Simulation summary

formula & functional & remark & distance to the nearest Co atom (at its lowest site) [Å] & height above the clean surface's outermost atom (at its lowest site) [Å] & Bader charge (at its lowest site) [e] & magnitude of its Hirshfeld spin moment (at its lowest site) [μB] \\
\hline
single Cu adatom on Co(0001) with Ru in a quarter of its top layer & RPBE & the added element's arrangement is assumed & 2.43 & 1.82 & 0.05 & 0.07 \\